Simulation summary

Task: estimate the DFT (PBEsol) result for Hf₂N (dihafnium nitride) (space group I4₁/amd, tetragonal) (+0.8% axial strain in the [110] direction).
Answer: computed bandgap 0.00 eV

Task: estimate the hybrid DFT (HSE06) result for ScHfTaO₆ (space group P-31c, trigonal) (ε_biax = -0.75% in the (0001) plane).
Answer: computed bandgap 5.20 eV